Simulation summary

TaW4Mo4 in I4/mmm / HSE / average volume per atom: 16 Å³/atom